## reaction CoCp2(g) + AlI3(g) + 5 H2(g) → CoAl(s) + 2 CH3CHCH2(g) + 2 C2H4(g) + 3/2 I2(g)
optB88-vdW//rev-vdW-DF2 results
remark: this method missed its lab check, putting depositions too far uphill
reaction energy from total electronic energies: -0.47 eV
Δ_rG at 200 °C, p_i = 1 bar for every gas: 0.72 eV
Δ_rG at 300 °C, p_i = 1 bar for every gas: 0.79 eV
Δ_rG at 400 °C, p_i = 1 bar for every gas: 0.89 eV

## reaction Ni(iPr-dad)2(g) + Si2H6(g) → NiSi2(s) + 4 CH3C(CH2)NH2(g) + 2 C2H4(g) + H2(g), iPr-dad: 1,4-diisopropyl-1,4-diazabutadiene
rev-vdW-DF2 results
remark: this method missed its lab check, putting depositions too far uphill
reaction energy from total electronic energies: 0.38 eV
Δ_rG at 200 °C, p_i = 1 bar for every gas: -3.69 eV
Δ_rG at 300 °C, p_i = 1 bar for every gas: -4.53 eV
Δ_rG at 400 °C, p_i = 1 bar for every gas: -5.36 eV

## reaction RuOF4(g) + (CH3)2NNH2(g) → Ru(s) + CF2O(g) + HCN(g) + 5/2 H2(g) + 1/2 N2(g) + 2 HF(g)
RPBE//rev-vdW-DF2 results
remark: this method missed its lab check, putting depositions too far uphill
reaction energy from total electronic energies: -1.50 eV
Δ_rG at 200 °C, p_i = 1 bar for every gas: -5.41 eV
Δ_rG at 300 °C, p_i = 1 bar for every gas: -6.08 eV
Δ_rG at 400 °C, p_i = 1 bar for every gas: -6.76 eV

## reaction W((CH3)3CN)2(N(CH3)2)2(g) + 2 SiHCl3(g) + 3 H2(g) → WSi2(s) + 2 CH3C(CH2)CH3(g) + 2 CH3NCH2(g) + 6 HCl(g) + 2 NH3(g)
optB88-vdW//rev-vdW-DF2 results
remark: this method missed its lab check, putting depositions too far uphill
reaction energy from total electronic energies: 7.01 eV
Δ_rG at 200 °C, p_i = 1 bar for every gas: 2.39 eV
Δ_rG at 300 °C, p_i = 1 bar for every gas: 1.47 eV
Δ_rG at 400 °C, p_i = 1 bar for every gas: 0.55 eV

## the reaction Rh(EtCp)(cod)(g) + 9/4 (CH3)3CNH2(g) → Rh(s) + 87/8 C2H4(g) + 9/4 HCN(g), cod: 1,5-cyclooctadiene
optB88-vdW//rev-vdW-DF2 results
remark: this method missed its lab check, putting depositions too far uphill
reaction energy from total electronic energies: 11.31 eV
Δ_rG at 200 °C, p_i = 1 bar for every gas: 2.23 eV
Δ_rG at 300 °C, p_i = 1 bar for every gas: 0.55 eV
Δ_rG at 400 °C, p_i = 1 bar for every gas: -1.11 eV

## the reaction IrH(PF3)4(g) + 1/4 CH3CH2I(g) → Ir(s) + 4 PF3(g) + 1/2 CH4(g) + 1/4 HI(g)
optB88-vdW//rev-vdW-DF2 results
remark: this method missed its lab check, putting depositions too far uphill
reaction energy from total electronic energies: 1.68 eV
Δ_rG at 200 °C, p_i = 1 bar for every gas: -1.18 eV
Δ_rG at 300 °C, p_i = 1 bar for every gas: -1.72 eV
Δ_rG at 400 °C, p_i = 1 bar for every gas: -2.25 eV

## reaction 7 CoSi2(s) + Co(CO)4(g) → 8 CoSi(s) + 2 SiO2(s) + 4 SiC(s)
RPBE//rev-vdW-DF2 results
remark: this method missed its lab check, putting depositions too far uphill
reaction energy from total electronic energies: -11.24 eV
Δ_rG at 200 °C, p_i = 1 bar for every gas: -9.20 eV
Δ_rG at 300 °C, p_i = 1 bar for every gas: -8.80 eV
Δ_rG at 400 °C, p_i = 1 bar for every gas: -8.38 eV

## reaction 3 Ir(C2H4)2Cp(g) + SiHCl3(g) + 5/2 H2(g) → Ir3Si(s) + 3 CpH(g) + 6 C2H4(g) + 3 HCl(g)
rev-vdW-DF2 results
remark: this method missed its lab check, putting depositions too far uphill
reaction energy from total electronic energies: 0.54 eV
Δ_rG at 200 °C, p_i = 1 bar for every gas: -3.91 eV
Δ_rG at 300 °C, p_i = 1 bar for every gas: -4.81 eV
Δ_rG at 400 °C, p_i = 1 bar for every gas: -5.68 eV

## the reaction 7 Al(CH3CH(CH2)CH3)3(g) + Ti(CH3)2Cp2(g) → Al3Ti(s) + 2 Al(CH3CH(CH2)CH3)2(CH3)(g) + 2 AlCp(g) + 17 CH3C(CH2)CH3(g) + 17/2 H2(g)
r2SCAN+rVV10//rev-vdW-DF2 results
remark: this method missed its lab check, putting depositions too far uphill
reaction energy from total electronic energies: 15.70 eV
Δ_rG at 200 °C, p_i = 1 bar for every gas: -2.31 eV
Δ_rG at 300 °C, p_i = 1 bar for every gas: -5.52 eV
Δ_rG at 400 °C, p_i = 1 bar for every gas: -8.74 eV

## reaction 3 Ir(acac)3(g) + 10 SiH3Cl(g) → Ir3Si5(s) + 9/2 CH3CHCH2(g) + 5 SiCl2(g) + 9 CH2CO(g) + 9/2 C2H4(g) + 9/2 CO2(g) + 15 H2(g), acac: acetylacetonate
RPBE//rev-vdW-DF2 results
remark: this method missed its lab check, putting depositions too far uphill
reaction energy from total electronic energies: 10.16 eV
Δ_rG at 200 °C, p_i = 1 bar for every gas: -13.52 eV
Δ_rG at 300 °C, p_i = 1 bar for every gas: -17.92 eV
Δ_rG at 400 °C, p_i = 1 bar for every gas: -22.30 eV

## reaction Mo(acac)3(g) + 9/4 Zn(C2H5)2(g) → Mo(s) + 9/4 Zn(g) + 9/4 CHCCCH(g) + 9/2 C2H4(g) + 6 CO(g) + 21/2 H2(g), acac: acetylacetonate
optB88-vdW//rev-vdW-DF2 results
remark: this method missed its lab check, putting depositions too far uphill
reaction energy from total electronic energies: 24.99 eV
Δ_rG at 200 °C, p_i = 1 bar for every gas: 7.21 eV
Δ_rG at 300 °C, p_i = 1 bar for every gas: 4.12 eV
Δ_rG at 400 °C, p_i = 1 bar for every gas: 1.03 eV

## the reaction NbCp(CO)4(g) + 4 SiH3Cl(g) → NbSi2(s) + 5/3 CH3CCH(g) + 2 SiCl2(g) + 4 CO(g) + 31/6 H2(g)
rev-vdW-DF2 results
remark: this method missed its lab check, putting depositions too far uphill
reaction energy from total electronic energies: 6.73 eV
Δ_rG at 200 °C, p_i = 1 bar for every gas: 1.15 eV
Δ_rG at 300 °C, p_i = 1 bar for every gas: 0.09 eV
Δ_rG at 400 °C, p_i = 1 bar for every gas: -0.97 eV